HSE06+D3(BJ) run on C4H4I2ZnN2 [Imma], at p = 3 GPa finished: calculated band gap = 2.17 eV
PET-OMAD-S (machine-learned potential) run on PbZn4Cu5 [P4/mmm] finished: elastic constant C44 = 0.95 GPa, Poisson's ratio (Hill average) = 0.451
PBEsol run on Ca2AsH [P4/nmm] finished: elastic Debye temperature = 413.7 K
PBEsol+DMFT run on PdCr2Te4 [C2/m] (remark: not the ground state) finished: largest lasting moment of a d shell in the paramagnet = 3.223 μB, largest instantaneous moment of a d shell = 3.473 μB